DD-r2SCANH predicts that LiNbO3-type ZnTiO₃ (under biaxial strain of -1.5% in the (0001) plane) has a calculated VBM–CBM gap of 4.96 eV. As measured, unstrained ZnTiO3 (R-3) has a band gap of 3.06 eV. HISS gives Ti₈PbGe₃ (titanium lead germanide) in #44 a calculated VBM–CBM gap of 0.00 eV. rMS-RPBEl predicts that ZnHfN₂ (zinc hafnium nitride) in #156 has a calculated VBM–CBM gap of 2.41 eV. TASK gives Mg4SSe3 in Cm a calculated VBM–CBM gap of 5.24 eV. PBEsol+SOC predicts that InScCu4 in F-43m has a calculated VBM–CBM gap of 0.00 eV. evGW@r2SCAN gives tetragonal scheelite BiVO₄ in #88 (under biaxial strain of +2% in the (001) plane) a calculated VBM–CBM gap of 4.08 eV. r2SCAN+rVV10 predicts that NbIrCo2 in P4/mmm (+0.8% biaxial strain in the (110) plane) has a calculated VBM–CBM gap of 0.00 eV. r2SCAN+rVV10 predicts that HgInPSe in #160 has a calculated VBM–CBM gap of 0.19 eV.